First-principles data

| crystal | space group | system | method | remark | result |
|---|---|---|---|---|---|
| cubic Mn₂Al₃ | P4₁32 | gap: HSE06 | an index that was given by hand | with an index that was given by hand | mask's difference in best focus between two pitches 7.1 nm; thickness for an optical density of 3 at 193 nm 40 nm; contrast of the mask's dense lines 93.1 %; film's refractive index n at 193 nm 1.90; film's extinction coefficient k at 193 nm 2.64 |
| hexagonal Zr₁₀Al₉C₁₆ | P6₃/mmc | gap: HSE06 | Meep, on r²SCAN | - | mask's difference in best focus between two pitches 5.5 nm; contrast of the mask's dense lines 98.0 % |
| W5NiIr4 | Pmma | gap: HSE06 | Meep, on r²SCAN | - | mask's difference in best focus between two pitches 10.2 nm; contrast of the mask's dense lines 91.7 % |
| Ni3Sc12N12H2 | Immm | gap: HSE06 | Meep, on r²SCAN | - | mask's difference in best focus between two pitches 6.7 nm; contrast of the mask's dense lines 99.3 % |